DFT results

PET-OMAD-S (machine-learned potential) gives Si2CGe [P63mc] ((0001) in-plane biaxial strain of -0.75%) an E(ε) − E(0) of 1.019 meV atom⁻¹ and a mean biaxial stress (tension positive) of -1.458 GPa.
MACE-MPA-0 (machine-learned potential) predicts that SrHfPd2Al [I-4m2] has a frequency of the lowest Γ-point optical mode (negative values denote imaginary frequencies) of 84.71 cm^-1.
r²SCAN gives tetragonal scheelite BVO ((110) in-plane biaxial strain of +1.5%) a unit-cell parameter c of 11.80 Å, a ρ_calc of 6.934 g/cm³, a mean nearest-neighbour distance of 1.833 Å, a minimum first-shell distance around V of 1.709 Å, a distance from V to its farthest first-shell neighbor of 1.742 Å and an ε_zz (z normal to the (110) plane) of -1.179 %. Experiment gives unstrained BiVO4 (pucherite, Pbcn) a density of 6.63 g/cm³ (calculated from unit cell, X-ray). Experiment gives unstrained BiVO4 (tetragonal scheelite type, I41/a) a = 5.147, c = 11.722 Å.
r²SCAN gives YGa3Al2 [P-3m1] a bulk resistivity at room temperature of 14.3 uOhm cm.
rVV10 gives Ga2InS2Se [Cm] a Hill shear modulus of 13.65 GPa, a Young's modulus (Voigt–Reuss–Hill average) of 35.13 GPa, an ω_max(Γ) of the simulation cell of 316.4 cm^-1, a Poisson's ratio (Voigt–Reuss–Hill average) of 0.287 and a hole effective mass (harmonic mean over directions) of 0.565 mₑ.
PBEsol predicts that ZnKCsO2 [I4mm] has a mean high-frequency relative permittivity of 3.094, a directionally averaged long-wavelength refractive index of 1.759 and a signed birefringence (n_ε − n_ω) of 0.130.
HSE12+SOC gives BaZrAs2O8 [C2/m] a calculated energy gap of 6.37 eV.
PBEsol predicts that ZrMo2N3 [P4/nmm] has a DOS near E_F (about ±0.4 eV) of 0.526 states/eV per atom.
PBEsol predicts that In6PSb5 [C222] (+2.25% shear strain between [100] and [010]) (remark: without LO-TO splitting) has a highest-frequency Γ mode without LO–TO splitting of 285 cm^-1.
r²SCAN gives Cu2ScYSi2 [Imm2] a calculated energy gap of 0.00 eV.
PET-OMat-S (machine-learned potential) gives Ga2InBP4 [R3m] ((0001) in-plane biaxial strain of +0.5%) (remark: without LO-TO splitting) a highest-frequency Γ mode without LO–TO splitting of 707 cm^-1.
rev-vdW-DF2 gives Fe2P-type Pd2Ge a DOS near E_F (about ±0.2 eV) of 0.226 states/eV per atom.
r²SCAN gives Cd2SeTe [I-42d] (pressurized to 1.5 GPa) a V/N of 30.9 A^3/atom.
PET-OMat-S (machine-learned potential) gives SrAgSi [P63/mmc] (on the lattice of SrCuSi) (remark: without LO-TO splitting) a highest-frequency Γ mode without LO–TO splitting of 359 cm^-1.
LC-ωPBE predicts that TiSnSi2O7 [C2] has a calculated E_g (direct) of 7.781 eV.
r²SCAN gives In3As2 [P-3m1] (remark: without LO-TO splitting) a highest-frequency Γ mode without LO–TO splitting of 152 cm^-1.
HISS gives GaAgSc [P-6m2] (+1.5% [1-100] uniaxial strain) a DOS near E_F (about ±0.2 eV) of 0.410 states/eV per atom, an average band velocity magnitude at E_F of 6.367 10⁵ m/s, an E(ε) − E(0) of 2.229 meV atom⁻¹ and a uniaxial stress (+ tensile, − compressive) of 2.365 GPa.
SG4 predicts that SnHg2SiAs4 [I-4] (+2% (001) biaxial strain, out-of-plane dimension fixed) has an E(ε) − E(0) of 8.196 meV atom⁻¹ and a mean biaxial stress (tension positive) of 2.439 GPa.
r²SCAN predicts that MoVO2 [R-3m] has a formation energy of -1.65 eV per atom.
r²SCAN gives HgAgNaGeSSe3 [P1] (+2% (010) biaxial strain, out-of-plane dimension fixed) (remark: without LO-TO splitting) a highest-frequency Γ mode without LO–TO splitting of 350 cm^-1.
vdW-DF3-opt2 predicts that Zn3Mg2Se3Te2 [R3m] has a calculated E_g (direct) of 0.624 eV.
vdW-DF-C09 predicts that NbRuIrCo [Pmmm] (+1.6% biaxial strain in the (001) plane) has a V/N of 13.8 A^3/atom.
PET-OMat-S (machine-learned potential) gives NbHf3C2Si2 [P3m1] a V/N of 15.2 A^3/atom.
PBEsol predicts that PtNbGe [P21/m] has a DOS near E_F (about ±0.2 eV) of 0.416 states/eV per atom, a Hill shear modulus of 74.50 GPa, a Young's modulus (Voigt–Reuss–Hill average) of 198.2 GPa, a Poisson's ratio (Voigt–Reuss–Hill average) of 0.330, a longitudinal sound velocity v_l (polycrystalline) of 4.831 km/s and a polycrystalline transverse sound velocity of 2.433 km/s.